Relaxed structures from a DFT study of Bi on Ge's site next to a vacancy of Ge in Ge (Fd-3m)

They can include metastable forms and reference structures, such as a clean host or a free molecule. Learned potentials proposed many of the starting structures, and made any amorphous part.

A periodic cell (BiGe254, charge -2, net moment 1 μB), relaxed in r2SCAN:
255
Lattice="-11.352 11.352 11.352 11.352 -11.352 11.352 11.352 11.352 -11.352" pbc="T T T"
Ge 9.915 12.785 -9.913
Ge 8.515 8.526 -8.513
Ge 11.342 11.351 -8.514
Ge 8.462 14.141 -8.46
Ge 7.093 7.108 -7.092
Ge 9.934 9.934 -7.082
Ge 6.952 12.962 -6.875
Ge 8.514 5.681 -5.679
Ge 5.681 8.538 -5.673
Ge 11.358 8.508 -5.681
Ge 8.485 11.381 -5.732
Bi 4.647 13.166 -4.648
Ge 6.978 15.467 -4.406
Ge 7.094 4.26 -4.261
Ge 18.446 4.256 -4.252
Ge 4.263 7.105 -4.265
Ge 9.948 7.085 -4.256
Ge 7.135 9.938 -4.256
Ge 12.771 9.929 -4.256
Ge 9.914 12.749 -4.263
Ge 8.478 14.201 -2.887
Ge 5.69 16.978 -2.9
Ge 8.512 2.839 -2.841
Ge 14.195 2.837 -2.829
Ge 19.863 2.837 -2.83
Ge 5.675 5.68 -2.841
Ge 11.36 5.669 -2.837
Ge 17.027 5.672 -2.829
Ge 2.842 8.52 -2.842
Ge 8.527 8.502 -2.845
Ge 5.701 11.339 -2.841
Ge 1.416 1.422 -1.417
Ge 12.774 1.417 -1.409
Ge 18.441 1.425 -1.402
Ge 4.257 4.259 -1.422
Ge 9.934 4.254 -1.419
Ge 15.613 4.252 -1.402
Ge 1.421 7.1 -1.423
Ge 7.099 7.096 -1.422
Ge 12.777 7.089 -1.414
Ge 4.27 9.938 -1.429
Ge 9.937 9.929 -1.419
Ge 7.118 12.757 -1.427
Ge 4.246 15.629 -1.43
Ge 14.203 0.014 0.021
Ge 19.864 0.003 0.014
Ge -0.007 2.832 0.008
Ge 5.675 2.838 -0.001
Ge 11.356 2.844 0.005
Ge 17.028 2.839 0.03
Ge 2.836 5.676 -0.001
Ge 8.513 5.676 -0.001
Ge 14.191 5.675 0.013
Ge -0.003 8.512 0.001
Ge 5.674 8.514 -0.003
Ge 11.354 8.513 0
Ge 2.842 11.356 -0.013
Ge 8.526 11.355 0.007
Ge 5.675 14.187 -0.028
Ge 2.841 17.039 0.004
Ge -0.001 19.868 0
Ge 1.416 -1.414 1.422
Ge 12.773 -1.416 1.419
Ge 18.433 -1.391 1.447
Ge 4.254 1.42 1.418
Ge 9.927 1.419 1.408
Ge 12.787 4.244 1.437
Ge 1.415 4.259 1.417
Ge 7.096 4.256 1.42
Ge -1.422 7.092 1.42
Ge 4.259 7.093 1.419
Ge 9.934 7.092 1.421
Ge 15.622 7.075 1.44
Ge 1.423 9.937 1.41
Ge 7.097 9.933 1.415
Ge -1.421 12.772 1.419
Ge 4.261 12.776 1.406
Ge 1.419 15.611 1.414
Ge 7.089 15.603 1.404
Ge -1.423 18.451 1.422
Ge 15.611 1.429 1.468
Ge 18.443 4.256 1.463
Ge 2.838 -2.833 2.841
Ge 5.675 -0.002 2.834
Ge 11.347 0.009 2.829
Ge 2.832 2.837 2.839
Ge 8.518 2.839 2.839
Ge -0.007 5.669 2.842
Ge 5.674 5.674 2.839
Ge 11.36 5.679 2.836
Ge 2.836 8.515 2.835
Ge 8.513 8.515 2.836
Ge 14.188 8.503 2.838
Ge -0.001 11.349 2.836
Ge 5.675 11.355 2.831
Ge -2.84 14.188 2.839
Ge 2.84 14.189 2.831
Ge 0 17.028 2.836
Ge 17.085 0.073 2.908
Ge 14.247 2.905 2.897
Ge 16.97 5.618 2.896
Ge 15.62 -1.404 4.231
Ge 12.782 1.432 4.225
Ge -1.441 4.25 4.244
Ge 12.774 -4.251 4.253
Ge 4.256 -1.415 4.261
Ge 9.936 -1.416 4.252
Ge 1.408 1.422 4.259
Ge 7.097 1.417 4.254
Ge 4.255 4.256 4.257
Ge 9.944 4.256 4.258
Ge 1.416 7.094 4.252
Ge 7.095 7.094 4.257
Ge 12.769 7.096 4.269
Ge -1.421 9.928 4.252
Ge 4.257 9.935 4.253
Ge 9.926 9.94 4.258
Ge -4.259 12.768 4.257
Ge 1.42 12.771 4.254
Ge 7.092 12.775 4.254
Ge -1.42 15.61 4.257
Ge 4.259 15.607 4.254
Ge 1.425 18.442 4.258
Ge 15.789 4.093 4.472
Ge 14.179 -0.004 5.639
Ge 14.217 5.643 5.609
Ge 8.513 -5.677 5.677
Ge 14.19 -5.672 5.676
Ge 5.676 -2.839 5.677
Ge 11.355 -2.834 5.677
Ge 2.832 0.003 5.676
Ge 8.516 0 5.676
Ge -0.022 2.835 5.676
Ge 5.675 2.837 5.675
Ge 11.372 2.843 5.677
Ge -2.88 5.632 5.685
Ge 2.833 5.676 5.676
Ge 8.517 5.676 5.674
Ge -0.009 8.505 5.676
Ge 5.675 8.516 5.676
Ge 11.344 8.52 5.67
Ge -2.839 11.346 5.676
Ge 2.837 11.351 5.676
Ge 8.508 11.358 5.675
Ge 0.001 14.189 5.675
Ge 5.675 14.19 5.676
Ge 2.843 17.023 5.675
Ge 12.77 -7.093 7.095
Ge 4.26 -4.261 7.099
Ge 9.933 -4.256 7.095
Ge 7.096 -1.42 7.096
Ge 12.781 -1.406 7.088
Ge 4.255 1.419 7.094
Ge 9.94 1.426 7.087
Ge 1.409 4.251 7.087
Ge 7.097 4.258 7.093
Ge 12.774 4.298 7.092
Ge -1.439 7.074 7.081
Ge 4.255 7.096 7.095
Ge 9.922 7.11 7.096
Ge 15.588 7.067 7.082
Ge -4.264 9.922 7.086
Ge 1.414 9.929 7.094
Ge 7.088 9.941 7.098
Ge 12.768 9.93 7.096
Ge -7.096 12.768 7.094
Ge -1.419 12.769 7.094
Ge 4.256 12.77 7.1
Ge 1.426 15.602 7.098
Ge 11.349 -5.677 8.519
Ge 2.839 -2.84 8.515
Ge 8.512 -2.841 8.519
Ge -0.003 0.001 8.509
Ge 5.674 -0.001 8.514
Ge 11.355 0.004 8.511
Ge 2.833 2.838 8.51
Ge 8.517 2.837 8.512
Ge 14.172 2.866 8.51
Ge -0.011 5.671 8.507
Ge 5.676 5.678 8.514
Ge 11.339 5.689 8.506
Ge -2.844 8.502 8.506
Ge 2.838 8.517 8.517
Ge 8.506 8.523 8.515
Ge 14.194 8.505 8.505
Ge -5.676 11.346 8.509
Ge 0.002 11.352 8.517
Ge 5.675 11.357 8.523
Ge -8.514 14.188 8.513
Ge 9.929 -7.093 9.943
Ge 7.096 -4.261 9.943
Ge 4.26 -1.423 9.935
Ge 9.936 -1.417 9.93
Ge 1.419 1.415 9.931
Ge 7.096 1.419 9.931
Ge 12.775 1.431 9.923
Ge -1.434 4.243 9.912
Ge 4.256 4.253 9.928
Ge 9.933 4.262 9.931
Ge -4.271 7.071 9.904
Ge 1.414 7.091 9.927
Ge 7.092 7.101 9.937
Ge 12.767 7.098 9.931
Ge -7.099 9.929 9.929
Ge -1.423 9.927 9.926
Ge 4.255 9.938 9.943
Ge 9.927 9.94 9.939
Ge -4.262 12.77 9.926
Ge -0.005 2.838 11.344
Ge 11.351 2.836 11.349
Ge -2.844 5.67 11.334
Ge 2.837 5.673 11.345
Ge -5.676 8.503 11.339
Ge 0 8.514 11.35
Ge -8.515 11.35 11.35
Ge -2.843 11.35 11.344
Ge 8.501 -5.689 11.371
Ge 5.669 -2.846 11.36
Ge 2.838 -0.001 11.351
Ge 8.513 -0.003 11.353
Ge 5.676 2.837 11.352
Ge 8.513 5.677 11.352
Ge 5.681 8.526 11.363
Ge 1.424 -1.423 12.774
Ge 7.096 -1.425 12.77
Ge -1.409 1.417 12.777
Ge 4.259 1.416 12.772
Ge 1.416 4.256 12.766
Ge 7.093 4.259 12.773
Ge -7.096 7.104 12.775
Ge -1.424 7.091 12.762
Ge 4.257 7.092 12.762
Ge -4.259 9.927 12.763
Ge 8.505 -2.85 14.196
Ge 0.006 0 14.194
Ge 5.675 -0.007 14.192
Ge -2.84 2.84 14.184
Ge 2.837 2.837 14.189
Ge -5.675 5.674 14.183
Ge -0.001 5.677 14.187
Ge 5.677 5.681 14.192
Ge -2.838 8.512 14.187
Ge 2.846 8.513 14.182
Ge 7.084 -4.286 15.597
Ge 4.259 -1.432 15.611
Ge 1.423 1.417 15.614
Ge -1.421 4.257 15.607
Ge 4.256 4.26 15.607
Ge -4.258 7.093 15.607
Ge 5.673 -2.863 17.027
Ge 2.841 -0.007 17.028
Ge -0.001 2.838 17.029
Ge 5.674 2.837 17.026
Ge -1.423 1.421 18.45
Ge -0.001 0 19.867

A periodic cell (BiGe254, net moment 1 μB), relaxed in r2SCAN:
255
Lattice="-11.352 11.352 11.352 11.352 -11.352 11.352 11.352 11.352 -11.352" pbc="T T T"
Ge 9.922 12.775 -9.917
Ge 8.512 8.517 -8.509
Ge 8.484 14.175 -8.476
Ge 7.093 7.097 -7.092
Ge 9.932 9.934 -7.094
Ge 7.012 12.901 -6.954
Ge 14.192 5.675 -5.674
Ge 5.677 8.522 -5.674
Ge 11.354 8.513 -5.674
Ge 8.494 11.371 -5.695
Ge 6.997 15.515 -4.419
Ge 7.097 4.258 -4.256
Ge 18.444 4.255 -4.254
Ge 4.26 7.096 -4.261
Ge 9.945 7.084 -4.257
Ge 7.122 9.925 -4.253
Ge 9.927 12.76 -4.258
Ge 8.466 14.196 -2.898
Ge 5.681 16.983 -2.896
Ge 2.835 2.839 -2.836
Ge 8.518 2.836 -2.835
Ge 14.194 2.837 -2.833
Ge 19.863 2.838 -2.833
Ge 5.676 5.675 -2.839
Ge 11.362 5.668 -2.834
Ge 17.027 5.674 -2.833
Ge 8.529 8.497 -2.837
Ge 5.703 11.327 -2.828
Ge 1.414 1.421 -1.414
Ge 7.091 1.421 -1.422
Ge 12.774 1.419 -1.412
Ge 18.442 1.424 -1.41
Ge 4.257 4.258 -1.42
Ge 9.94 4.258 -1.411
Ge 15.613 4.253 -1.41
Ge 1.418 7.094 -1.419
Ge 7.097 7.094 -1.42
Ge 12.776 7.091 -1.414
Ge 4.254 9.933 -1.426
Ge 9.937 9.931 -1.42
Ge 7.11 12.767 -1.426
Ge 4.252 15.625 -1.426
Ge 2.836 0.003 0.002
Ge 14.194 0.005 0.011
Ge 19.861 0.006 0.012
Ge -0.007 2.84 0.009
Ge 5.675 2.839 0
Ge 11.364 2.836 0.014
Ge 17.029 2.84 0.019
Ge 2.838 5.676 -0.001
Ge 8.515 5.673 0.003
Ge 14.196 5.671 0.012
Ge 0 8.514 0
Ge 5.676 8.514 -0.003
Ge 11.356 8.511 0.003
Ge 2.839 11.354 -0.004
Ge 8.525 11.352 0.004
Ge 5.674 14.188 -0.017
Ge 2.837 17.04 0.004
Ge -0.004 19.871 0.003
Ge 1.418 -1.416 1.421
Ge 12.772 -1.418 1.419
Ge 18.445 -1.399 1.444
Ge 4.256 1.421 1.42
Ge 9.926 1.42 1.413
Ge 15.613 1.423 1.447
Ge 1.42 4.259 1.418
Ge 7.093 4.257 1.42
Ge 12.792 4.256 1.446
Ge -1.418 7.097 1.419
Ge 4.256 7.095 1.418
Ge 9.933 7.095 1.42
Ge 15.613 7.085 1.435
Ge 1.42 9.935 1.415
Ge 7.094 9.935 1.414
Ge -1.419 12.771 1.418
Ge 4.26 12.774 1.412
Ge 1.421 15.609 1.414
Ge 7.09 15.604 1.412
Ge -1.42 18.447 1.42
Ge 2.837 -2.833 2.842
Ge -0.004 0.003 2.842
Ge 5.673 -0.004 2.833
Ge 11.341 0 2.827
Ge 2.836 2.838 2.84
Ge 8.513 2.839 2.839
Ge 0.004 5.678 2.836
Ge 5.675 5.676 2.838
Ge 11.355 5.674 2.843
Ge -2.836 8.519 2.836
Ge 2.839 8.517 2.836
Ge 8.513 8.515 2.837
Ge 0.002 11.354 2.836
Ge 5.676 11.355 2.834
Ge -2.838 14.189 2.838
Ge 2.84 14.19 2.834
Ge 0 17.027 2.837
Ge 17.049 0.048 2.894
Ge 14.24 2.859 2.896
Ge 17.013 5.648 2.876
Ge 15.608 -1.42 4.241
Ge 12.771 1.419 4.242
Ge -1.421 4.264 4.247
Ge 7.094 -4.259 4.258
Ge 12.77 -4.257 4.256
Ge 4.258 -1.417 4.26
Ge 9.933 -1.419 4.256
Ge 1.416 1.422 4.261
Ge 7.096 1.416 4.254
Ge 4.256 4.257 4.257
Ge 9.935 4.255 4.26
Ge 1.421 7.097 4.254
Ge 7.093 7.096 4.256
Ge 12.772 7.095 4.258
Ge -1.417 9.936 4.254
Ge 4.258 9.935 4.255
Ge 9.931 9.935 4.255
Ge -4.257 12.771 4.257
Ge 1.421 12.772 4.255
Ge 7.094 12.772 4.255
Ge -1.418 15.607 4.256
Ge 4.258 15.609 4.255
Ge 1.421 18.445 4.255
Ge 15.743 4.176 4.4
Ge 8.511 -5.679 5.677
Ge 14.189 -5.677 5.676
Ge 5.676 -2.839 5.677
Ge 11.347 -2.843 5.675
Ge 2.836 0.001 5.677
Ge 8.512 -0.001 5.676
Ge 14.161 -0.029 5.651
Ge -0.012 2.838 5.674
Ge 5.675 2.837 5.676
Ge 11.36 2.84 5.678
Ge -2.858 5.657 5.674
Ge 2.837 5.677 5.676
Ge 8.512 5.679 5.675
Ge 14.209 5.657 5.657
Ge -0.003 8.511 5.671
Ge 5.675 8.517 5.675
Ge 11.351 8.516 5.678
Ge -2.837 11.351 5.676
Ge 2.837 11.352 5.675
Ge 8.512 11.355 5.678
Ge -5.677 14.189 5.676
Ge 0.002 14.189 5.675
Ge 5.674 14.189 5.677
Ge -2.836 17.027 5.675
Bi 15.98 1.789 6.708
Ge 12.769 -7.095 7.096
Ge 4.259 -4.26 7.097
Ge 9.929 -4.261 7.098
Ge 1.421 -1.422 7.097
Ge 7.095 -1.42 7.096
Ge 12.766 -1.424 7.1
Ge 4.257 1.417 7.096
Ge 9.934 1.422 7.091
Ge 1.417 4.253 7.089
Ge 7.096 4.26 7.095
Ge 12.763 4.284 7.099
Ge -1.425 7.09 7.091
Ge 4.257 7.097 7.095
Ge 9.922 7.107 7.095
Ge 15.597 7.091 7.095
Ge -4.262 9.932 7.089
Ge 1.417 9.932 7.095
Ge 7.089 9.939 7.096
Ge -7.098 12.772 7.096
Ge -1.418 12.772 7.095
Ge 4.256 12.77 7.097
Ge 1.425 15.604 7.096
Ge 11.349 -5.678 8.517
Ge 2.841 -2.841 8.517
Ge 8.512 -2.84 8.517
Ge 14.189 -2.843 8.513
Ge 0.003 -0.002 8.514
Ge 5.676 -0.002 8.516
Ge 11.347 0 8.512
Ge 2.836 2.837 8.511
Ge 8.513 2.839 8.513
Ge 14.165 2.866 8.524
Ge -0.006 5.671 8.505
Ge 5.674 5.68 8.517
Ge 11.335 5.692 8.515
Ge -2.843 8.509 8.505
Ge 2.837 8.515 8.514
Ge 8.506 8.524 8.518
Ge -5.677 11.351 8.511
Ge 0.001 11.352 8.514
Ge 5.674 11.356 8.519
Ge 9.93 -7.094 9.938
Ge 7.095 -4.259 9.938
Ge 4.258 -1.423 9.937
Ge 9.932 -1.419 9.933
Ge 1.421 1.417 9.932
Ge 7.095 1.42 9.932
Ge 12.771 1.417 9.926
Ge -1.441 4.255 9.905
Ge 4.258 4.253 9.929
Ge 9.932 4.259 9.932
Ge -4.26 7.075 9.906
Ge 1.417 7.094 9.93
Ge 7.095 7.102 9.94
Ge 12.768 7.1 9.932
Ge -7.098 9.936 9.932
Ge -1.421 9.932 9.93
Ge 4.257 9.937 9.939
Ge 9.929 9.938 9.938
Ge -0.013 2.834 11.336
Ge 11.352 2.839 11.349
Ge -2.846 5.668 11.339
Ge 2.835 5.67 11.344
Ge -5.681 8.502 11.336
Ge -0.004 8.511 11.347
Ge -2.844 11.35 11.344
Ge 8.511 -5.679 11.36
Ge 5.677 -2.844 11.361
Ge 2.84 -0.001 11.354
Ge 8.513 0.001 11.351
Ge 5.676 2.837 11.352
Ge 8.511 5.677 11.354
Ge 5.674 8.525 11.365
Ge 7.098 -7.091 12.792
Ge 1.421 -1.419 12.773
Ge 7.096 -1.417 12.77
Ge -1.414 1.42 12.774
Ge 4.258 1.419 12.771
Ge 1.411 4.258 12.762
Ge 7.094 4.256 12.772
Ge -7.094 7.101 12.774
Ge -1.422 7.093 12.766
Ge 4.258 7.088 12.764
Ge -4.257 9.926 12.762
Ge 2.84 -2.841 14.194
Ge 0.004 0 14.193
Ge 5.676 -0.001 14.191
Ge -2.84 2.839 14.187
Ge 2.833 2.836 14.185
Ge -5.675 5.675 14.187
Ge -0.004 5.673 14.187
Ge 5.676 5.675 14.19
Ge -2.841 8.51 14.187
Ge 2.837 8.503 14.179
Ge 7.102 -4.257 15.598
Ge 4.259 -1.421 15.613
Ge 1.42 1.421 15.612
Ge -1.422 4.256 15.609
Ge 4.254 4.258 15.606
Ge 5.675 -2.849 17.026
Ge 2.838 -0.001 17.029
Ge -0.002 2.838 17.029
Ge 1.415 -1.416 18.449
Ge -1.422 1.422 18.449
Ge 2.835 -2.833 19.867
Ge -0.004 0.004 19.869
